DFT results

Formula  Space group  Functional  Elastic constant C44 [GPa]  Poisson's ratio (Hill average)  Longitudinal speed of sound in a polycrystal [km/s]  Transverse speed of sound in a polycrystal [km/s]  Elastic Debye temperature [K]
rhombohedral La2PtAl6Si4  R-3m, rhombohedral  PET-OMat-S (machine-learned potential)  37.26  0.311  5.306  2.779  336.4